DFT results

Formula & Symmetry & Case & Theory & Remark & Result \\
\hline
monoclinic Pb$_{3}$Hg$_{2}$S$_{2}$Te$_{3}$ & Cm & - & r²SCAN & doubtful: it includes the strain energy of another functional's geometry & formation energy -0.35 eV per atom \\
Cs2PtCl4IBr & I4mm & - & MACE-MPA-0 (machine-learned potential) & - & formation energy -1.29 eV per atom \\
cubic La$_{3}$RuSn & Pm-3m & 1 GPa & optPBE-vdW & - & density of states within about 0.2 eV of the Fermi level 0.589 states/eV per atom \\
MnFe11Ir4 & Pm-3m & +0.8% biaxial strain in the (001) plane & OFR2 & - & density of states within about 0.4 eV of the Fermi level 0.811 states/eV per atom; spin polarisation near the Fermi level 13.64 %; largest spin moment on one atom 2.920 μB; energy relative to the unstrained cell 1.273 meV/atom; mean in-plane stress, positive in tension 2.365 GPa \\
tetragonal MnCu$_{2}$Ga & P4/mmm & - & GGA-PBEsol & not the ground state; doubtful: it relaxed to a cell whose proportions differ from the given one's by over 8%; without LO-TO splitting & highest zone-center phonon 272 cm⁻¹ \\
orthorhombic CdSnAs$_{2}$ & Pmm2 & - & SevenNet-l3i5 (machine-learned potential) & - & volume 29.6 Å³ per atom \\
SiGe & P4322 & - & r²SCAN & - & volume 21.3 Å³ per atom \\
triclinic C$_{16}$H$_{22}$N$_{2}$O$_{4}$S & P1 & 2 GPa & optB88-vdW & - & electron effective mass 1.02 electron masses \\